First-principles data

rev-vdW-DF2 on r2SCAN+rVV10 geometries run on amorphous phase of La2O3, reaction La-O + HCl → La-Cl + H-O of one molecule with one La-O bond, one typical site with d(La–O) = 2.41 Å, CN(attacked La) = 6 O, CN(leaving O) = 4 La, ∠La–O–La = 95°, 98° and 110° to this bond (remark: the same calculation in r2SCAN+rVV10 missed its lab check on reaction energies; a learned potential made the glass; other bonds change too; the search is unsure in glasses with a metal; the molecule falls apart with no barrier; the attacked bond doesn't fully break) finished: energy of reaction from the separated gas molecule and glass, negative when energetically favored = -1.45 eV
RPBE on rescaled rev-vdW-DF2 geometries run on H_Pd defect 1.9 Å below the Pd(100) surface, H sitting off-center within the vacancy, E_f of the vacancy included (remark: the same calculation in rev-vdW-DF2 missed its lab check on pure metals) finished: defect formation energy of substitutional H at Pd site, referenced to gaseous ½ H2 and elemental solid Pd = 0.54 eV, ΔE_seg (this site minus the equivalent site at 3.9 Å depth) = -0.33 eV